Simulation summary

Nb$_{3}$Te$_{2}$I$_{4}$ (1 0 0) surface (C2/m, no. 12) by r²SCAN+D4 => E$_{vac}$ − E$_{VBM}$ 4.67 eV
GdIn6GaSe20 (P21), (20-1) surface by r²SCAN+rVV10 => E$_{vac}$ − E$_{VBM}$ 5.62 eV
BaBeGeO4 (P31c), (10-10) surface by r²SCAN => E$_{vac}$ − E$_{VBM}$ 4.88 eV
SmCN$_{2}$Cl (0 0 1) surface (P2$_{1}$/m, no. 11) by r²SCAN (remark: 4f levels left out) => E$_{vac}$ − E$_{VBM}$ 7.75 eV